## CsHgIBr2 (P2_1/m)
r2SCAN+rVV10 results
V_zz at the Hg nucleus: 46.6 ×10²¹ V/m²
η_Q(Hg): 0.46

## Ni3AuGa2 (P4/mmm), gold-197 Mössbauer spectra
r2SCAN results
QS(Au): 0.19 mm/s
V_zz at the Au nucleus: 1.79 ×10²¹ V/m²
η_Q(Au): 0.00

## cubic Y3Al5O12(110) grown on cubic LuN(100)
r2SCAN+rVV10 results
work of separation per unit area: 1.72 J/m²
interface dipole: 0.46 eV

## TiZn (P4/mmm)
r2SCAN results
T_N: 162 K
max. magnon speed: 10 km/s

## HfNbMnFe (P4mm)
r2SCAN results
mean spins by Hirshfeld partitioning (Fe): 1.12 μB

## FrFeCr2O8 (P-3)
r2SCAN + SOC results
m_L(Fe) with the spin axis along [1 0.02 0.01]: 0.013 Bohr magnetons
m_L(Fe) with the spin axis along [0.48 1 0.09]: 0.013 Bohr magnetons

## Sc5CoRu4 (P4/mmm)
r2SCAN + SOC results
magnetic anisotropy energy density: -0.026 MJ/m³
magnetocrystalline anisotropy energy: -0.026 meV per magnetic atom

## Ba3Sr4O7 (Immm), O-site F (F_O), crystallographic position 4j, x/a = 0.5, y/b = 0, z/c = 0.07
r2SCAN with HSE06 band edges results
remark: further charges may be stable
donor level (+/0) above E_v: 3.85 eV